When the reaction O-GaMe2* + MeNH2 → O-GaMe(NHMe)* + CH4 (co-reactant's ligand exchange; following O-H* + GaMe3 → O-GaMe2* + CH4; the grafted Ga is bonded to one O and one OH of the surface) on α-cristobalite SiO2(101) with 4.9 single silanols per nm² (1.63 nm² cell) is calculated with transition-state theory on r²SCAN+rVV10 (remark: this method missed its lab check on barriers), the log10(k/s⁻¹) from the adsorbed state at 100 °C is -3.8, the log10(k/s⁻¹) from the adsorbed state at 200 °C is -0.4, the log10(k/s⁻¹) from the adsorbed state at 300 °C is 1.8 and the log10(k/s⁻¹) from the adsorbed state at 400 °C is 3.3.

When vacancy-mediated K diffusion in NiAl (Pm-3m, #221) (on the Ni sublattice, in a pair with one Ni vacancy) is calculated with r2SCAN (remark: not checked against measurements; an upper bound; activation energies built on it missed their lab check), the migration barrier in all three dimensions is 2.85 eV and the E_saddle,max (solute hops) − E_min (solute–vacancy pair) is 0.21 eV.

When the band of the bend of NH bonded to two Si (mixed with the torsion of OH bonded to Si; the lower in wavenumber of 2 such; one mode per cell) at the reacting site before the step O-H* + SiMe3(NMe2) → O-SiMe3* + HNMe2 on β-Si3N4(0001) with 6.0 OH/nm² and 6.0 NH/nm² (cell area 1.5 nm²) is calculated with rev-vdW-DF2 (remark: such values missed their lab check in r2SCAN+rVV10), the band position (harmonic approximation) is 818 1/cm.

We ran PBEsol on r²SCAN geometries on a substitutional Rh impurity at the Si site (RhSi) in IrSi (Pnma, #62) (remark: not checked against measurements) and found that its Rh impurity formation energy, referenced to bulk Rh and bulk Si is 3.26 eV.

We ran HSE06 + transition-state theory with a kT/h prefactor on Si dangling bond back-bonded to one Ge, one O and one Si near the interface of HfO2/SiO2 on Si0.5Ge0.5(001) pseudomorphically strained to Si (0.4 Å into the Si0.5Ge0.5 from interface 4, the lower (001) face of Si0.5Ge0.5 against SiO2, total charge 0, reaction: Si-H + H′2 → Si-H′ + HH′) (remark: one path at one site in one model; the products have a lower arrangement; this method missed its lab check) and found that its zero-point-corrected log10 of the reverse reaction rate in s⁻¹ at 125 °C is -7.9 and its zero-point-corrected log10 of the reverse reaction rate in s⁻¹ at 400 °C is 0.8.

We ran HSE06-D3(BJ)//r²SCAN+rVV10 on the reaction Cu* + 2 Cl* + SMe2(g) → Cu vacancy + CuCl2(SMe2)(g) at a top Cu atom (originally bonded to 4 Cl) on CuCl2(001) (1.67 nm² cell) (remark: not checked against measurements; a lower magnetic state may exist; its electronic state is in doubt) and found that its ΔE_rxn per atom removed (overall reaction) is 2.35 eV.

When a single Al adatom at an A-type step on Al(111) with W in every other edge site is calculated with RPBE (remark: the same calculation in r2SCAN+rVV10 missed its lab check on metal adatoms; the adatom is metastable, as it's lower once it enters or rearranges the surface; probably depends on the cell's size; the added element's arrangement is assumed), the E_ads(step foot) relative to the gas-phase atom (negative = exothermic) is -3.501 eV.

When zinc- and zirconium-codoped wurtzite AlN, with 16.7% and 16.7% of cation sites occupied, respectively ((0001) film, -2% biaxial strain, one Al32Zn8Zr8N48 SQS, lowest-barrier unconstrained switching path found, 48 f.u.) is calculated with HSE06 on r²SCAN+rVV10 geometries, the computed band-gap energy (at the transition state) is 2.83 eV.

When an ordered monolayer of the alkyne C20H38 (R-C≡CH → RCC* + ½ H2, R = octadecyl) on clean Ag(111) single-crystal surface (Γ = 4.63 molecules nm⁻², 1/cell) is calculated with rev-vdW-DF2, the number of gauche defects in the tails is 0 per cell, the mean number of surface anchoring bonds is 3 per molecule and the average length of the bonds between the molecule's carbon and surface silver is 2.30 angstrom.

We ran HSE06 on the Si–Nb complex (SiHf–NbHf) in monoclinic HfO2 (charge -1, spin 1, about C1 symmetry, nucleus: Hf with 7 O at 2.05 to 2.27 Å, 3.46 Å from the atom with the most spin) (remark: hardly checked against measurements for such a metal; the isotropic part lacks core polarization) and found that its smallest-magnitude principal value of the ¹⁷⁷Hf hyperfine tensor is 4.99 MHz, its ¹⁷⁷Hf HFC principal value A_ii (second largest in magnitude) is 5.35 MHz and its principal component of A(¹⁷⁷Hf) with the largest absolute value is 5.54 MHz.

We ran rev-vdW-DF2 on the transition state for diffusion of H into the stepped Rh(211) surface (H at 1.4 at./nm², between its strongest binding sites on the surface and within 2.15 Å below it) and found that its H vib. freq. (fixed host, lower of 2 modes ⊥ to path) is 1488 1/cm and its ν_⊥(H) (higher of two modes perpendicular to the path, fixed host) is 1521 1/cm.

When the reaction HCl(g) → HCl(surface, split or whole) on initially bare anatase TiO2(001), after adsorbing 5.5 HCl per nm² (1.28 nm² cell) is calculated with r²SCAN+rVV10 (remark: not checked against measurements; a rebuilt layer, which a real surface needn't reach; the starting surface has a lower form), the average ΔE of reaction over the coverage range from zero to the present coverage is -1.54 eV and the average reaction energy from 3.1 per nm² to this coverage is -0.98 eV.

When the reaction MoCp(CO)2(NO)* → Mo(cyclo[CCHCHCHCH])(CO)2(NO)* + H* on Mo(111) is calculated with harmonic transition-state theory on RPBE//rev-vdW-DF2 (remark: an adsorbate's ring lies on the surface, and has nearly left its metal; the barrier may be too low, as DFT didn't follow the whole path; it probably has a faster way to split), the log10 of the forward rate coefficient in s⁻¹ at 200 °C is 5.1, the log10 of the forward rate coefficient in s⁻¹ at 300 °C is 6.7 and the log10 of the forward rate coefficient in s⁻¹ at 400 °C is 7.8.

We ran HSE06-D3(BJ)//r²SCAN+rVV10 on the reaction Hf* + 4 F* + 4 CH3SH(g) → Hf vacancy + Hf(SCH3)4(g) + 4 HF(g) at a top Hf atom (originally bonded to 6 F; already out on the surface, 6.3 Å from its lattice site) on fluorinated monoclinic HfO2(-111) surface at a F coverage of 18.3 nm⁻² (1.31 nm² cell of a rebuilt version of the surface) (remark: r2SCAN+rVV10 missed its lab check on which materials etch; the surface has many rebuilt forms, and lower ones may exist; the surface is metastable, as it has a lower form) and found that its ΔE_rxn per atom removed (overall reaction) is 5.70 eV.

When DB_In (back bonds to 2 As + 1 O) near the Al2O3/InAs interface on the In-terminated (001) face of InAs (0.7 Å into the InAs from interface 2, the lower cation-terminated (001) face of InAs against Al2O3, total charge +1, reaction: In-H + H on an anion → bare In + H2) is calculated with HSE06 (remark: one path at one site in one model; not checked against measurements), the energy of the reaction's starting state measured from an isolated uncharged dangling bond, H2 in vacuum and a hole at the InAs valence-band top is -1.28 eV, the ΔE of the transition state vs. lone neutral DB, free H2 and one hole at E_VBM(InAs) is -0.54 eV and the final-state energy relative to the isolated neutral dangling bond, gas-phase H2 and a hole at the InAs VBM is -0.63 eV.

We ran RPBE//r²SCAN+rVV10 on the reaction O-H* + O-Ta(NMe2)4* → (O)2Ta(NMe2)3* + HNMe2 (later ligand exchange; following O-H* + Ta(NMe2)5 → O-Ta(NMe2)4* + HNMe2; the grafted Ta is bonded to two O of the surface) on (001) surface of monoclinic ZrO2, hydroxylated with 7.5 bridging OH per nm² (1.07 nm² supercell) (remark: r2SCAN+rVV10 missed its lab check on barriers) and found that its activation energy is -0.41 eV and its reverse barrier from the adsorbed products is 0.77 eV.